Simulation summary

Within SCAN, La4Bi3Sb (Pm-3m) (remark: doubtful: it includes the strain energy of another functional's geometry) is found to have an energy of mixing from LaSb and LaBi in the Fm-3m structure of 1.860 meV/atom.